Simulation summary

C-segregated W(001)/TiN(001) coincidence interface, substitutional solute on the W sublattice at 2.0 Å from the interfacial plane, 0.80 nm² per solute, 8:9 supercell matching, rotation 45°, in-plane strain in TiN of -0.2% and -0.2% | DFT (r2SCAN) (remark: not checked against measurements; an idealized interface, with no sites tried inside the TiN; the solute relaxes over 1 Å off that site) | E_seg vs. interstitial solute in bulk W (E_seg < 0: segregation favored) -2.44 eV